Computed values

Ca8MgRh2 (C2/m) | DFT (r2SCAN) | field gradient Vzz (Mg): -0.69 ×10²¹ V/m² | field gradient's asymmetry (Mg): 0.10 | quadrupole coupling size (Mg): 3.34 MHz | highest NQR line (Mg): 0.999 MHz | field gradient Vzz (Rh): -2.20 ×10²¹ V/m² | field gradient's asymmetry (Rh): 0.07
CaSn2O5 (#2) | DFT (r2SCAN) | mean Bader basin volume (Ca): 11.7 Å³ | mean Bader basin volume (Sn): 10.5 Å³ | mean Bader basin volume (O): 14.4 Å³
Ca2MnIr3Si4 (#115) | DFT (r2SCAN) | states at Fermi level with spin-orbit coupling: 0.45 per eV per atom | cohesive energy with spin-orbit coupling: 5.33 eV/atom
Ba3Pt2Cu (#62) | DFT (r2SCAN) | resistivity times mean free path along worst axis: 43.0 ×10⁻¹⁶ Ω m²
NaVI4 (P-1) | r2SCAN+U+rVV10 | volume: 35 Å³ per atom
NiCu3Zn4 (#123) | DFT (r2SCAN) | wavelength (dip in reflectance): 500 nm | reflectance (dip in reflectance): 48 %
CaCu2Zn5 (#71) | DFT (r2SCAN) | interband ε2 (0.5 eV): 126 | interband ε2 (0.75 eV): 69 | interband ε2 (1 eV): 48 | interband ε2 (1.25 eV): 31 | interband ε2 (1.5 eV): 19 | interband ε2 (2 eV): 9.9
MoFe3 (Fm-3m) | DFT (r2SCAN) | shear modulus: 92.6 GPa | Young's modulus: 241 GPa | Poisson ratio: 0.30 | density: 8.69 g/cm³ | hydrostatic bulk modulus: 201 GPa | universal anisotropy index: 0.07
Cs3KAu3 (#12) | DFT (r2SCAN) | computed band gap: 0.0 eV
Nb3Be2 (#127) | DFT (r2SCAN) | formation energy: -0.2 eV per atom
MnTaVO6 (#163) | r2SCAN+U | distance to the next valence band of its spin: 0.04 eV
CaMo6Te8 (#148) | r2SCAN+rVV10 | states at Fermi level with spin-orbit coupling: 0.37 per eV per atom